Computed values

r2SCAN meta-GGA run on zirconium tin carbide MAX phase finished: energy of formation = -0.9 eV per atom